DFT results

- RbNaSc2S4 [P-6m2]: PBEsol mean electron mass 0.65 m_e
- CaMgH2N2 [Pnnm]: PBEsol mean electron mass 0.27 m_e
- ScTaO4 [P21/c]: PBEsol mean electron mass 0.65 m_e
- MgZn2In2Se6 [P1]: LDA+U mean electron mass 0.11 m_e
- Na3Ag3Sb2 [R-3m]: HSE06 (remark: doubtful) mean electron mass 0.18 m_e
- KNa3Cu2As2 [Pm]: r2SCAN+D3(BJ) mean electron mass 0.25 m_e
- AuAlS2 [I-42d]: WC mean electron mass 0.14 m_e
- Al2S2IBr [Cm]: MGGAC (remark: doubtful) mean electron mass 0.59 m_e
- Mg2YSbO6 [R-3]: EV93 mean electron mass 0.47 m_e
- Be2Si2AsP3 [C2]: r2SCAN mean electron mass 0.35 m_e
- Ba2SnPbO6 [R3]: TM mean electron mass 0.42 m_e
- MgTl2S4 [R-3m]: HSE06+D3(BJ) mean electron mass 0.14 m_e
- Na2CdI4 [Cmmm]: r2SCAN+D4 mean electron mass 0.55 m_e
- KCdClBr2 [P21/m]: WC mean electron mass 0.38 m_e
- YInSi2O7 [C2]: LDA mean electron mass 0.47 m_e
- K6O2Se [P-31m]: LDA mean electron mass 0.34 m_e
- Mg2PbHgTe4 [P3m1]: r2SCAN+rVV10 mean electron mass 0.17 m_e
- K3AuI2 [I4/mmm]: HISS+SOC mean electron mass 0.62 m_e
- K3Ag3Bi2 [R-3m]: LDA mean electron mass 0.16 m_e
- K2FCl [R-3m]: PBEsol mean electron mass 0.49 m_e
- GaAl2NP2 [Cm]: PBEsol mean electron mass 0.36 m_e
- KNa2P [Fm-3m]: LDA mean electron mass 0.13 m_e
- K2BaW2O8 [R-3m]: optB86b-vdW mean electron mass 0.51 m_e
- CdHg2Zn2S5 [I-4m2]: PBEsol mean electron mass 0.08 m_e
- Mg3CdAs8 [C222]: r2SCAN mean electron mass 0.16 m_e
- Hf2Nb5VS12 [P1]: r2SCAN mean electron mass 0.64 m_e
- Ca2PBr [R-3m]: LDA mean electron mass 0.41 m_e
- ZnCd3Te3S [Cm]: r2SCAN+D3(BJ)-ATM mean electron mass 0.11 m_e
- Y2Tl2SSe3 [P3m1]: LDA mean electron mass 0.42 m_e
- CaSrSi [F-43m]: TASK mean electron mass 0.54 m_e
- YLuNbAsO8 [I-4m2]: TASK mean electron mass 1.76 m_e
- Be2Al2Si2P5N [P1]: r2SCAN mean electron mass 0.48 m_e